We ran r²SCAN on TiIr4Zn2Ga (P4/mmm) and found that its density of states N(E) averaged over approximately E$_{F}$ ± 0.4 eV is 0.191 states/eV per atom. When a neutral missing aluminum atom in trigonal Hf$_{3}$CrAl$_{3}$Ge$_{2}$ (P31m) (supercell size: 27 atoms) is calculated with r²SCAN+SOC, the density of states N(E) averaged over approximately E$_{F}$ ± 0.4 eV is 0.494 states/eV per atom, the total spin moment m$_{s}$ of the cell is 4.45 μB, the maximum spin magnetic moment on a single atom is 2.326 μB and the magnitude of the largest atomic orbital magnetic moment is 0.021 μB. When molybdenum on the niobium site in 2H-niobium diselenide (sublattice concentration 1/8) is calculated with GFN1-xTB (tight binding), the density of states N(E) averaged over approximately E$_{F}$ ± 0.4 eV is 1.028 states/eV per atom. When hexagonal Mo$_{3}$VSe$_{8}$ (P$\bar{6}$m2) is calculated with rVV10, the density of states N(E) averaged over approximately E$_{F}$ ± 0.4 eV is 0.175 states/eV per atom, the electron spin polarization in an energy window around E$_{F}$ is -25.32 % and the maximum spin magnetic moment on a single atom is 0.925 μB. When selenium on the sulfur site (site 1 of 2) in rhombohedral BaTi$_{4}$S$_{8}$ (R$\bar{3}$m) (doped with 3.12% selenium) is calculated with WC, the density of states N(E) averaged over approximately E$_{F}$ ± 0.4 eV is 0.515 states/eV per atom. When a neutral Cu vacancy (next to 8 Cu and 4 Ni) in Ni4Cu3 (I4/mmm) (35-atom cell) is calculated with GGA-PBEsol, the density of states N(E) averaged over approximately E$_{F}$ ± 0.4 eV is 1.186 states/eV per atom, the electron spin polarization in an energy window around E$_{F}$ is -43.12 %, the total spin moment m$_{s}$ of the cell is 8.759 μB and the maximum spin magnetic moment on a single atom is 0.490 μB. We ran HSE on trigonal Ti$_{6}$O (P$\bar{3}$1c) and found that its density of states N(E) averaged over approximately E$_{F}$ ± 0.4 eV is 0.454 states/eV per atom. When a neutral missing tellurium atom (6-fold site) in rhombohedral BiSb$_{2}$Te$_{4}$ (R$\bar{3}$m) (supercell size: 28 atoms) is calculated with rVV10, the density of states N(E) averaged over approximately E$_{F}$ ± 0.4 eV is 0.277 states/eV per atom. We ran MS1 on rhombohedral HfTa$_{2}$VC$_{3}$ (R3m) and found that its density of states N(E) averaged over approximately E$_{F}$ ± 0.4 eV is 0.545 states/eV per atom. We ran SOGGA11 on hexagonal HfPdZn$_{4}$ (P6/mmm) and found that its density of states N(E) averaged over approximately E$_{F}$ ± 0.4 eV is 0.337 states/eV per atom. When A-site-ordered perovskite YCr$_{4}$Cu$_{3}$O$_{12}$ is calculated with r²SCAN (remark: doubtful), the density of states N(E) averaged over approximately E$_{F}$ ± 0.4 eV is 0.358 states/eV per atom, the electron spin polarization in an energy window around E$_{F}$ is 59.29 % and the maximum spin magnetic moment on a single atom is 1.978 μB. When antimony on the titanium site (12-fold site) in tetragonal Ti$_{5}$Te$_{4}$ (I4/m) (sublattice concentration 1/15) is calculated with SG4, the density of states N(E) averaged over approximately E$_{F}$ ± 0.4 eV is 0.755 states/eV per atom.